Relaxed structures from a DFT study of an O vacancy near the interface of amorphous HfO2 on monolayer MoS2

They can include metastable forms and reference structures, such as a clean host or a free molecule. Learned potentials proposed many of the starting structures, and made any amorphous part.

A periodic cell (H8Hf46Mo16O95S32, charge +1, net moment 1 μB), relaxed in r2SCAN+rVV10:
197
Lattice="12.6898 0 0 0 10.9897 0 0 0 19.6023" pbc="T T T"
S 10.99 7.029 1.437
S 9.411 9.847 1.423
S 12.609 9.825 1.432
S 1.478 1.584 1.506
S 4.615 1.592 1.523
S 7.773 1.581 1.47
S 10.996 1.587 1.497
S 6.199 4.313 1.518
S 9.405 4.29 1.497
S 12.588 4.295 1.495
S 7.778 7.038 1.488
S 1.483 7.057 1.484
S 4.612 7.09 1.541
S 3.071 9.837 1.495
S 6.201 9.846 1.516
S 3.054 4.322 1.552
Mo 12.571 0.638 3.03
Mo 9.379 0.665 3.007
Mo 7.803 3.406 3.042
Mo 9.391 6.139 3.013
Mo 12.574 6.143 3.024
Mo 1.474 8.898 3.019
Mo 7.803 8.899 2.997
Mo 11.011 8.888 2.955
Mo 3.042 0.664 3.072
Mo 6.21 0.67 3.062
Mo 1.465 3.401 3.086
Mo 4.634 3.406 3.094
Mo 10.985 3.405 3.063
Mo 3.048 6.156 3.084
Mo 6.208 6.151 3.062
Mo 4.636 8.915 3.072
S 10.969 7.079 4.528
S 9.421 9.785 4.494
S 12.569 9.779 4.54
S 1.427 1.549 4.601
S 10.949 1.539 4.599
S 4.631 1.568 4.639
S 7.811 1.575 4.595
S 6.24 4.328 4.62
S 9.39 4.33 4.599
S 12.559 4.338 4.614
S 1.45 7.079 4.6
S 4.644 7.083 4.628
S 7.821 7.084 4.574
S 3.034 9.812 4.614
S 6.252 9.815 4.607
S 3.056 4.326 4.657
H 9.013 10.1 6.659
H 11.397 7.373 6.784
H 9.005 3.328 7.149
O 2.47 1.936 7.226
O 11.878 10.607 7.305
O 12.051 2.53 7.369
H 6.288 5.348 7.369
O 12.171 7.434 7.364
O 9.131 10.747 7.366
Hf 10.713 1.151 7.551
O 1.567 4.683 7.607
O 6.668 6.223 7.559
O 3.629 6.562 7.562
O 5.319 3.797 7.763
O 4.284 9.709 7.837
O 8.945 2.748 7.93
O 1.883 9.682 7.988
Hf 3.583 4.677 8.184
Hf 3.069 0.419 8.315
O 5.141 1.008 8.274
Hf 1.045 2.768 8.33
O 11.025 4.882 8.402
Hf 12.635 9.214 8.403
Hf 0.091 5.751 8.538
O 7.535 8.928 8.46
Hf 6.552 2.509 8.643
Hf 3.243 8.12 8.631
Hf 5.95 10.145 8.849
O 1.295 7.406 9.08
Hf 7.161 7.013 9.228
O 7.484 0.61 9.282
O 1.012 1.033 9.307
O 9.056 6.319 9.397
O 10.665 8.774 9.394
Hf 9.077 10.016 9.395
O 10.436 0.682 9.475
O 2.999 3.134 9.528
O 7.458 4.258 9.577
Hf 9.577 4.292 9.612
O 5.261 8.005 9.584
O 0.677 4.182 9.971
O 3.602 5.543 10.076
O 3.128 0.115 10.332
O 12.139 6.47 10.409
O 0.414 9.605 10.375
O 5.929 2.45 10.534
O 11.122 3.094 10.613
O 3.032 8.215 10.789
O 8.395 8.48 10.822
O 5.77 10.498 10.793
Hf 10.145 7.271 10.863
O 8.557 2.563 11.117
O 6.475 6.142 11.055
Hf 1.133 0.424 11.19
Hf 0.882 7.811 11.159
Hf 2.763 3.99 11.313
Hf 4.585 6.847 11.303
Hf 7.084 0.991 11.434
Hf 10.292 1.479 11.384
O 10.214 5.262 11.373
O 8.874 10.848 11.352
Hf 6.781 4.094 11.535
Hf 12.147 4.622 11.6
Hf 4.009 10.087 11.836
O 1.671 2.277 12.049
O 1.424 5.51 11.95
O 11.586 8.178 12.079
O 4.778 4.27 12.19
O 12.023 0.647 12.301
O 5.205 8.507 12.476
O 2.059 10.184 12.504
Hf 8.211 9.226 12.756
O 9.228 7.327 12.936
O 8.149 4.613 13.022
O 4.496 0.474 13.111
O 6.79 2.374 13.079
O 1.455 7.862 13.057
O 3.697 6.509 13.155
O 7.112 10.826 13.203
O 9.791 1.57 13.435
O 12.238 3.609 13.383
O 2.667 4.022 13.626
O 12.171 6.144 13.711
O 9.868 9.758 13.659
Hf 11.036 7.879 13.936
Hf 1.743 6.056 13.998
Hf 1.218 2.603 14.07
Hf 11.183 0.242 14.205
O 5.967 5.891 14.153
Hf 8.463 2.958 14.274
Hf 4.553 4.438 14.346
Hf 4.989 7.7 14.337
Hf 7.996 6.221 14.357
O 7.139 8.23 14.355
Hf 1.58 9.41 14.38
Hf 5.862 0.831 14.461
O 12.221 9.457 14.503
O 1.643 0.533 14.59
O 3.518 9.067 14.905
O 4.751 2.492 15.063
O 9.945 6.247 15.131
Hf 11.514 4.841 15.227
O 12.39 1.771 15.315
O 0.872 4.577 15.378
O 1.32 7.51 15.42
O 10.152 3.272 15.483
O 7.772 4.461 15.501
O 3.393 5.788 15.458
O 7.553 1.701 15.608
O 5.755 10.246 15.711
O 2.224 2.621 16.091
O 9.341 8.849 16.128
O 10.797 0.178 16.209
O 7.77 6.825 16.444
O 5.24 7.744 16.352
O 11.862 6.606 16.506
Hf 1.416 0.744 16.593
O 5.224 4.453 16.576
Hf 7.128 8.833 16.598
O 1.385 9.729 16.669
Hf 3.98 9.474 16.885
Hf 11.121 2.169 16.972
Hf 4.221 2.558 17.041
O 3.375 0.505 17.146
Hf 9.982 7.17 17.111
O 11.802 4.099 17.217
Hf 0.736 7.75 17.246
Hf 1.157 3.966 17.317
Hf 7.135 5.036 17.326
Hf 3.733 5.993 17.427
O 7.906 10.549 17.476
Hf 7.621 1.585 17.614
O 2.977 7.925 17.734
Hf 9.902 10.143 17.685
O 1.546 5.908 17.785
O 5.691 1.655 17.94
O 0.323 1.927 17.86
O 11.376 8.658 17.892
O 3.159 4.003 18.041
O 9.731 1.269 18.16
O 7.821 3.448 18.186
O 9.127 5.639 18.177
O 5.645 9.253 18.175
O 8.669 8.354 18.39
O 5.59 6.029 18.483
H 9.508 4.938 18.72
H 5.895 9.951 18.797
H 5.732 6.754 19.108
H 8.422 8.036 19.272

A periodic cell (H8Hf46Mo16O95S32, charge +2), relaxed in r2SCAN+rVV10:
197
Lattice="12.6898 0 0 0 10.9897 0 0 0 19.6023" pbc="T T T"
S 9.386 9.792 1.448
S 1.456 1.523 1.521
S 4.595 1.528 1.536
S 7.757 1.523 1.485
S 10.973 1.529 1.508
S 9.382 4.239 1.503
S 12.567 4.244 1.508
S 6.176 4.258 1.522
S 1.462 6.999 1.501
S 7.756 6.988 1.496
S 10.968 6.982 1.452
S 3.048 9.774 1.512
S 6.181 9.78 1.532
S 12.582 9.767 1.455
S 3.03 4.261 1.563
S 4.589 7.027 1.552
Mo 9.364 0.609 3.029
Mo 9.369 6.09 3.026
Mo 12.551 6.09 3.042
Mo 1.453 8.838 3.041
Mo 7.788 8.841 3.022
Mo 10.98 8.835 2.982
Mo 3.022 0.602 3.091
Mo 6.192 0.61 3.079
Mo 12.547 0.587 3.051
Mo 1.44 3.341 3.101
Mo 4.615 3.345 3.105
Mo 7.782 3.35 3.053
Mo 10.966 3.35 3.073
Mo 3.027 6.097 3.101
Mo 6.191 6.096 3.074
Mo 4.615 8.851 3.091
S 9.396 9.732 4.527
S 1.407 1.491 4.626
S 7.79 1.521 4.614
S 10.932 1.493 4.614
S 6.218 4.27 4.634
S 9.369 4.276 4.612
S 12.536 4.282 4.632
S 1.428 7.018 4.625
S 4.625 7.018 4.649
S 7.799 7.024 4.596
S 10.944 7.02 4.553
S 12.545 9.725 4.566
S 3.013 9.75 4.637
S 6.228 9.756 4.63
S 4.611 1.509 4.658
S 3.034 4.264 4.672
H 9.034 10.109 6.684
H 11.286 7.388 6.915
O 2.477 1.959 7.208
H 9.029 3.344 7.157
O 12.06 2.543 7.337
O 11.873 10.619 7.286
H 6.289 5.359 7.397
O 12.138 7.455 7.366
O 9.134 10.782 7.368
O 6.68 6.239 7.545
Hf 10.723 1.168 7.583
O 1.575 4.705 7.59
O 3.632 6.582 7.559
O 5.323 3.821 7.761
O 4.288 9.737 7.82
O 8.961 2.757 7.931
O 1.885 9.71 7.969
Hf 3.587 4.696 8.196
Hf 3.075 0.447 8.31
O 5.148 1.03 8.266
Hf 1.046 2.792 8.317
O 11.02 4.908 8.376
Hf 12.637 9.235 8.398
Hf 0.094 5.766 8.536
O 7.543 8.948 8.452
Hf 6.557 2.528 8.646
Hf 3.243 8.15 8.615
Hf 5.955 10.164 8.844
O 1.294 7.435 9.056
Hf 7.168 7.031 9.222
O 7.489 0.629 9.281
O 1.009 1.054 9.29
O 9.062 6.344 9.391
O 10.666 8.792 9.386
Hf 9.079 10.034 9.405
O 10.456 0.685 9.493
O 2.992 3.15 9.526
O 7.468 4.276 9.57
Hf 9.586 4.317 9.603
O 5.268 8.033 9.568
O 0.652 4.203 9.936
O 3.618 5.551 10.085
O 3.129 0.141 10.326
O 12.151 6.49 10.407
O 0.417 9.629 10.364
O 5.932 2.47 10.532
O 11.12 3.11 10.602
O 3.034 8.24 10.766
O 8.399 8.499 10.82
O 5.769 10.519 10.786
Hf 10.154 7.29 10.86
O 6.474 6.159 11.046
O 8.556 2.582 11.121
Hf 0.888 7.839 11.146
Hf 1.134 0.449 11.177
Hf 2.802 3.998 11.329
Hf 4.591 6.888 11.286
Hf 7.084 1.008 11.435
Hf 10.292 1.503 11.392
O 10.225 5.282 11.363
O 8.876 10.868 11.355
Hf 6.794 4.112 11.532
Hf 12.159 4.634 11.589
Hf 4.011 10.119 11.835
O 1.44 5.498 11.941
O 1.676 2.298 12.04
O 11.596 8.202 12.071
O 4.793 4.254 12.201
O 12.031 0.669 12.298
O 5.199 8.532 12.474
O 2.057 10.2 12.489
Hf 8.222 9.244 12.756
O 9.238 7.344 12.931
O 8.16 4.631 13.02
O 1.468 7.871 13.041
O 4.499 0.509 13.104
O 6.799 2.389 13.082
O 3.709 6.514 13.135
O 7.112 10.837 13.2
O 9.799 1.585 13.439
O 12.242 3.621 13.377
O 2.683 4.029 13.629
O 12.182 6.158 13.699
O 9.88 9.773 13.657
Hf 11.049 7.893 13.925
Hf 1.756 6.065 13.983
Hf 1.225 2.617 14.062
Hf 11.197 0.256 14.196
O 5.977 5.9 14.153
Hf 8.473 2.976 14.27
Hf 4.569 4.442 14.344
Hf 4.993 7.704 14.328
O 7.142 8.245 14.349
Hf 8.004 6.238 14.353
Hf 1.589 9.424 14.364
Hf 5.869 0.849 14.457
O 12.232 9.469 14.505
O 1.652 0.547 14.583
O 3.528 9.083 14.89
O 4.768 2.507 15.077
O 9.954 6.264 15.126
Hf 11.524 4.857 15.216
O 12.403 1.786 15.315
O 0.882 4.592 15.368
O 3.411 5.806 15.448
O 1.337 7.522 15.406
O 10.162 3.29 15.483
O 7.782 4.477 15.504
O 7.561 1.717 15.605
O 5.76 10.27 15.715
O 2.238 2.635 16.089
O 9.338 8.87 16.123
O 10.8 0.199 16.198
O 5.245 7.762 16.345
O 7.777 6.844 16.444
O 11.871 6.626 16.496
Hf 1.427 0.76 16.585
O 5.235 4.468 16.596
Hf 7.13 8.855 16.584
O 1.415 9.741 16.661
Hf 3.977 9.488 16.869
Hf 11.132 2.186 16.964
Hf 4.231 2.566 17.05
Hf 9.989 7.185 17.099
O 3.385 0.522 17.152
O 11.813 4.116 17.214
Hf 0.751 7.762 17.227
Hf 1.167 3.98 17.304
Hf 7.142 5.054 17.322
Hf 3.746 6.005 17.417
O 7.906 10.564 17.489
Hf 7.631 1.605 17.603
O 2.99 7.936 17.736
Hf 9.909 10.159 17.662
O 1.556 5.923 17.778
O 0.335 1.941 17.86
O 11.378 8.677 17.891
O 5.704 1.669 17.959
O 3.167 4.018 18.047
O 9.74 1.286 18.16
O 7.821 3.467 18.2
O 9.145 5.655 18.179
O 5.646 9.267 18.176
O 8.679 8.363 18.392
O 5.607 6.089 18.485
H 9.544 4.917 18.654
H 5.906 10.011 18.735
H 5.766 6.927 18.942
H 8.439 8.033 19.268

A periodic cell (H8Hf46Mo16O95S32), relaxed in r2SCAN+rVV10:
197
Lattice="12.6898 0 0 0 10.9897 0 0 0 19.6023" pbc="T T T"
S 9.524 9.903 1.225
S 7.808 1.597 1.438
S 11.012 7.064 1.407
S 12.646 9.867 1.407
S 1.514 1.618 1.487
S 4.656 1.607 1.507
S 11.014 1.62 1.478
S 3.091 4.343 1.54
S 6.236 4.318 1.489
S 9.434 4.328 1.472
S 12.631 4.339 1.46
S 1.515 7.091 1.458
S 4.632 7.102 1.532
S 7.783 7.097 1.482
S 6.238 9.848 1.494
S 3.108 9.87 1.459
Mo 10.992 8.953 2.912
Mo 9.407 0.576 2.962
Mo 6.25 0.678 3.04
Mo 12.602 0.681 3.006
Mo 7.845 3.436 3.019
Mo 11.033 3.47 3.038
Mo 6.204 6.136 3.05
Mo 9.414 6.179 2.986
Mo 12.609 6.184 2.998
Mo 1.524 8.934 3
Mo 7.983 9.029 2.95
Mo 3.077 0.683 3.055
Mo 1.491 3.434 3.067
Mo 4.683 3.423 3.083
Mo 3.068 6.179 3.073
Mo 4.63 8.919 3.055
S 10.992 7.124 4.495
S 7.838 7.164 4.518
S 12.588 9.814 4.505
S 1.456 1.582 4.581
S 4.678 1.575 4.624
S 7.861 1.585 4.568
S 10.949 1.563 4.559
S 3.086 4.343 4.645
S 6.286 4.33 4.621
S 9.422 4.373 4.576
S 12.595 4.386 4.6
S 1.472 7.116 4.587
S 4.664 7.098 4.615
S 3.065 9.845 4.612
S 6.312 9.804 4.564
S 9.503 9.81 4.57
H 11.448 7.379 6.722
H 9.031 10.101 6.677
H 8.977 3.323 7.161
O 2.45 1.932 7.252
O 11.865 10.606 7.329
O 12.029 2.532 7.4
H 6.278 5.356 7.36
O 12.169 7.432 7.371
O 9.107 10.743 7.399
Hf 10.694 1.147 7.549
O 1.549 4.68 7.631
O 6.649 6.224 7.586
O 3.614 6.561 7.583
O 5.302 3.795 7.787
O 8.922 2.75 7.947
O 4.266 9.707 7.865
O 1.866 9.679 8.016
Hf 3.566 4.676 8.197
Hf 3.052 0.416 8.336
O 5.124 1.006 8.298
Hf 1.026 2.766 8.352
O 11.01 4.877 8.431
Hf 12.617 9.209 8.419
O 7.518 8.925 8.489
Hf 0.072 5.751 8.552
Hf 6.537 2.508 8.657
Hf 3.226 8.117 8.654
Hf 5.936 10.145 8.866
O 1.278 7.401 9.105
Hf 7.145 7.013 9.249
O 7.468 0.609 9.305
O 0.995 1.034 9.336
O 9.037 6.311 9.423
O 10.651 8.771 9.415
Hf 9.065 10.018 9.413
O 10.417 0.691 9.487
O 2.985 3.134 9.549
O 7.443 4.249 9.6
Hf 9.561 4.284 9.636
O 5.243 8 9.606
O 0.664 4.181 9.996
O 3.582 5.544 10.093
O 3.111 0.115 10.355
O 12.119 6.47 10.426
O 0.396 9.603 10.395
O 5.915 2.445 10.553
O 11.108 3.09 10.643
O 3.014 8.214 10.81
O 8.382 8.478 10.845
O 5.753 10.496 10.811
Hf 10.129 7.269 10.887
O 8.545 2.556 11.14
O 6.459 6.137 11.075
Hf 1.113 0.42 11.216
Hf 0.861 7.81 11.181
Hf 2.74 3.99 11.329
Hf 4.568 6.842 11.322
Hf 10.281 1.47 11.409
O 10.197 5.259 11.396
O 8.863 10.845 11.373
Hf 7.07 0.987 11.452
Hf 6.761 4.089 11.555
Hf 12.13 4.624 11.622
Hf 3.993 10.084 11.855
O 1.407 5.513 11.968
O 1.654 2.274 12.071
O 11.566 8.174 12.104
O 4.757 4.269 12.203
O 12.007 0.639 12.336
O 5.189 8.504 12.492
O 2.045 10.183 12.527
Hf 8.198 9.223 12.779
O 8.132 4.604 13.036
O 9.212 7.323 12.956
O 4.482 0.465 13.134
O 6.771 2.369 13.097
O 1.437 7.863 13.076
O 3.676 6.511 13.172
O 7.097 10.823 13.221
O 12.219 3.605 13.4
O 9.775 1.559 13.462
O 2.649 4.022 13.643
O 12.152 6.135 13.714
O 9.85 9.753 13.688
Hf 1.724 6.058 14.019
Hf 11.017 7.869 13.966
Hf 1.2 2.601 14.093
O 5.946 5.891 14.158
Hf 11.164 0.234 14.253
Hf 8.443 2.95 14.297
Hf 4.534 4.438 14.365
Hf 7.975 6.214 14.37
Hf 4.971 7.7 14.356
O 7.124 8.227 14.369
Hf 1.564 9.407 14.405
Hf 5.848 0.827 14.485
O 12.204 9.45 14.515
O 1.615 0.531 14.613
O 3.504 9.072 14.931
O 4.727 2.485 15.071
O 9.924 6.227 15.14
Hf 11.496 4.829 15.236
O 12.366 1.781 15.333
O 0.855 4.574 15.393
O 1.308 7.512 15.436
O 10.128 3.264 15.503
O 7.74 4.452 15.509
O 3.374 5.792 15.471
O 7.535 1.692 15.63
O 5.747 10.241 15.733
O 2.199 2.618 16.108
O 9.342 8.837 16.15
O 10.825 0.158 16.271
O 7.751 6.813 16.446
O 5.227 7.736 16.363
O 11.849 6.612 16.479
Hf 1.386 0.74 16.617
O 5.199 4.451 16.572
Hf 7.128 8.822 16.623
O 1.34 9.729 16.686
Hf 3.984 9.476 16.915
Hf 11.099 2.17 17.001
Hf 4.195 2.559 17.05
Hf 9.972 7.163 17.121
O 3.348 0.499 17.157
O 11.78 4.106 17.229
Hf 1.135 3.967 17.339
Hf 7.115 5.03 17.34
Hf 0.705 7.753 17.265
Hf 3.711 6 17.441
O 7.91 10.541 17.485
Hf 7.597 1.572 17.647
O 2.96 7.931 17.742
O 1.522 5.913 17.794
Hf 9.892 10.135 17.768
O 5.662 1.652 17.937
O 0.306 1.938 17.88
O 11.374 8.624 17.906
O 3.138 4.009 18.046
O 9.702 1.282 18.168
O 7.798 3.44 18.187
O 9.106 5.626 18.17
O 5.644 9.231 18.186
O 8.637 8.333 18.387
O 5.566 6.006 18.486
H 9.473 4.957 18.764
H 5.878 9.838 18.908
H 5.698 6.658 19.192
H 8.381 8.014 19.27

A periodic cell (H8Hf46Mo16O95S32), relaxed in r2SCAN+rVV10:
197
Lattice="12.6898 0 0 0 10.9897 0 0 0 19.6023" pbc="T T T"
S 0.061 9.837 1.312
S 9.481 9.83 1.395
S 1.542 1.594 1.495
S 4.694 1.604 1.518
S 7.85 1.569 1.454
S 11.071 1.587 1.475
S 3.142 4.339 1.539
S 6.277 4.307 1.517
S 9.486 4.267 1.463
S 12.659 4.308 1.482
S 7.841 7.029 1.485
S 1.549 7.061 1.473
S 4.683 7.1 1.539
S 11.029 7.072 1.456
S 3.157 9.849 1.479
S 6.277 9.855 1.488
Mo 11.206 9.009 2.936
Mo 12.632 0.568 2.996
Mo 9.458 0.651 2.986
Mo 7.9 3.399 3.034
Mo 9.417 6.079 3.011
Mo 12.638 6.155 3.01
Mo 1.542 8.921 2.996
Mo 7.84 8.885 2.987
Mo 3.12 0.672 3.055
Mo 6.285 0.66 3.053
Mo 1.55 3.434 3.074
Mo 4.708 3.412 3.092
Mo 11.06 3.404 3.052
Mo 6.277 6.148 3.062
Mo 3.116 6.165 3.078
Mo 4.728 8.934 3.064
S 11.014 7.133 4.481
S 9.502 9.759 4.468
S 1.479 1.55 4.562
S 11.02 1.531 4.593
S 4.703 1.571 4.63
S 7.899 1.56 4.584
S 6.32 4.319 4.619
S 9.474 4.301 4.618
S 12.628 4.352 4.6
S 1.51 7.094 4.582
S 4.712 7.092 4.627
S 7.886 7.078 4.569
S 0.015 9.788 4.607
S 3.11 9.824 4.598
S 6.33 9.822 4.614
S 3.133 4.341 4.66
H 11.511 7.376 6.643
H 8.993 10.111 6.625
H 8.961 3.328 7.141
O 2.45 1.947 7.245
H 6.269 5.361 7.345
O 11.852 10.622 7.328
O 12.017 2.541 7.402
O 12.179 7.435 7.351
O 9.106 10.733 7.359
Hf 10.675 1.162 7.518
O 1.541 4.686 7.619
O 6.641 6.228 7.572
O 3.608 6.564 7.575
O 5.297 3.796 7.772
O 4.26 9.71 7.848
O 8.905 2.759 7.931
O 1.861 9.684 8.003
Hf 3.559 4.677 8.181
Hf 3.045 0.423 8.321
O 5.117 1.01 8.284
Hf 1.02 2.773 8.343
O 11.003 4.884 8.42
Hf 12.611 9.215 8.395
Hf 0.066 5.76 8.537
O 7.508 8.926 8.47
Hf 6.531 2.512 8.643
Hf 3.218 8.122 8.64
Hf 5.927 10.147 8.853
O 1.275 7.403 9.099
Hf 7.137 7.013 9.237
O 7.46 0.608 9.282
O 0.996 1.038 9.32
O 9.03 6.315 9.408
O 10.645 8.773 9.399
Hf 9.058 10.017 9.383
O 10.392 0.699 9.458
O 2.98 3.14 9.539
O 7.431 4.26 9.588
Hf 9.553 4.289 9.619
O 5.236 8.005 9.594
O 0.658 4.185 9.985
O 3.578 5.546 10.082
O 3.107 0.117 10.341
O 12.114 6.474 10.414
O 0.388 9.608 10.376
O 5.909 2.447 10.539
O 11.101 3.095 10.626
O 3.009 8.22 10.799
O 8.374 8.478 10.826
O 5.748 10.497 10.799
Hf 10.123 7.273 10.869
O 8.536 2.56 11.116
O 6.451 6.142 11.066
Hf 1.109 0.423 11.198
Hf 0.853 7.819 11.167
Hf 2.735 3.995 11.319
Hf 4.56 6.848 11.308
O 8.853 10.843 11.35
Hf 7.065 0.989 11.435
Hf 10.271 1.472 11.378
O 10.19 5.263 11.381
Hf 6.754 4.092 11.541
Hf 12.124 4.626 11.607
Hf 3.985 10.086 11.842
O 1.397 5.513 11.961
O 1.648 2.276 12.06
O 11.558 8.177 12.091
O 4.752 4.264 12.195
O 11.997 0.644 12.306
O 5.181 8.507 12.484
O 2.036 10.183 12.512
Hf 8.186 9.223 12.758
O 9.202 7.325 12.943
O 8.125 4.608 13.024
O 4.472 0.468 13.121
O 6.768 2.369 13.082
O 1.43 7.864 13.065
O 3.67 6.509 13.156
O 7.09 10.825 13.205
O 9.765 1.567 13.434
O 12.215 3.611 13.391
O 2.641 4.025 13.636
O 12.144 6.144 13.714
O 9.84 9.758 13.664
Hf 1.716 6.061 14.008
Hf 11.005 7.877 13.952
Hf 1.194 2.603 14.081
O 5.941 5.891 14.148
Hf 11.154 0.243 14.215
Hf 8.437 2.953 14.282
Hf 4.96 7.697 14.345
Hf 4.527 4.439 14.353
Hf 7.969 6.217 14.36
O 7.115 8.227 14.359
Hf 1.554 9.409 14.392
Hf 5.841 0.827 14.468
O 12.194 9.458 14.5
O 1.616 0.533 14.6
O 3.492 9.066 14.918
O 4.72 2.485 15.059
O 9.919 6.234 15.135
Hf 11.49 4.834 15.229
O 12.361 1.772 15.319
O 0.849 4.578 15.387
O 1.29 7.513 15.428
O 10.124 3.265 15.487
O 7.739 4.456 15.499
O 3.371 5.802 15.458
O 7.528 1.697 15.616
O 5.732 10.239 15.711
O 2.194 2.62 16.098
O 9.333 8.832 16.126
O 10.781 0.169 16.223
O 7.746 6.815 16.443
O 5.219 7.737 16.356
O 11.839 6.604 16.499
Hf 1.386 0.741 16.605
O 5.194 4.451 16.556
Hf 7.111 8.822 16.603
O 1.34 9.73 16.671
Hf 3.969 9.476 16.899
Hf 11.092 2.166 16.983
Hf 4.192 2.56 17.038
O 3.347 0.502 17.145
Hf 9.962 7.162 17.118
O 11.772 4.099 17.218
Hf 1.127 3.967 17.33
Hf 7.111 5.029 17.331
Hf 0.702 7.755 17.261
Hf 3.705 5.998 17.431
O 7.896 10.542 17.449
Hf 7.595 1.572 17.63
O 2.952 7.93 17.731
Hf 9.882 10.136 17.711
O 1.52 5.911 17.786
O 5.662 1.655 17.93
O 0.295 1.931 17.863
O 11.356 8.645 17.888
O 3.132 4.007 18.034
O 9.706 1.26 18.163
O 7.807 3.438 18.169
O 9.093 5.636 18.18
O 5.632 9.249 18.172
O 8.64 8.353 18.383
O 5.558 5.992 18.479
H 9.467 4.967 18.77
H 5.879 9.893 18.854
H 5.665 6.592 19.234
H 8.398 8.043 19.271
